Within PBEsol, Al_1 on Zr(0001) (remark: the same calculation in r2SCAN+rVV10 missed its lab check on barriers) is found to have a hopping barrier along the easiest diffusion direction of 0.098 eV.

Within RPBE, a single Co adatom on Co(0001) with a quarter monolayer of O (remark: not checked against measurements; the search for paths was incomplete; the added element's arrangement is assumed) is found to have a hopping barrier along the easiest diffusion direction of 0.423 eV.

Re_1 on Cu(111) was studied in r2SCAN+rVV10 (remark: this method missed its lab check on barriers), where its hopping barrier along the easiest diffusion direction equals 0.022 eV.

Na_1 on Al(111) was studied in r2SCAN+rVV10 (remark: this method missed its lab check on barriers), where its hopping barrier along the easiest diffusion direction equals 0.011 eV.

Pd_1 on Ru(0001) was studied in r2SCAN+rVV10 (remark: this method missed its lab check on barriers; the program warned about an electronic state), where its hopping barrier along the easiest diffusion direction equals 0.164 eV.

an isolated Na adatom on the bare InAs(110) surface was studied in r2SCAN+rVV10 (remark: this method missed its lab check on barriers; a lower route may have been missed), where its hopping barrier along the easiest diffusion direction equals 0.317 eV.

Within r2SCAN+rVV10, a single Re adatom on clean NiSi(010) (Pnma setting with b as the shortest axis) (remark: this method missed its lab check on barriers; probably depends on the cell's size; the thin slab distorts; the surface is metastable, as it has a lower form) is found to have a hopping barrier along the easiest diffusion direction of 2.479 eV.

one adsorbed Al atom on a (110)-oriented W substrate compressed by 1.5% along both in-plane directions was studied in PBEsol (remark: not checked against measurements), where its hopping barrier along the easiest diffusion direction equals 0.539 eV.

Within r2SCAN+rVV10, one adsorbed W atom on a (110)-oriented Mo substrate compressed by 3% along both in-plane directions (remark: not checked against measurements) is found to have a hopping barrier along the easiest diffusion direction of 0.703 eV.

Within r2SCAN+rVV10, a single Au adatom on Nb(110) (remark: this method missed its lab check on barriers) is found to have a hopping barrier along the easiest diffusion direction of 0.354 eV.

Within PBEsol, an isolated Pt adatom on the bare MgO(100) surface (remark: the same calculation in r2SCAN+rVV10 missed its lab check on barriers) is found to have a hopping barrier along the easiest diffusion direction of 1.009 eV.

Within RPBE, a single Ru adatom on Ta(110) with 0.25 ML Mg substituted into the top layer (remark: not checked against measurements; the adatom is metastable, as it's lower once it enters or rearranges the surface; the added element's arrangement is assumed) is found to have a hopping barrier along the easiest diffusion direction of 1.832 eV, a hopping barrier in the direction with the second-lowest diffusion barrier of 1.832 eV and an Ea for exchange with a surface atom of 0.963 eV.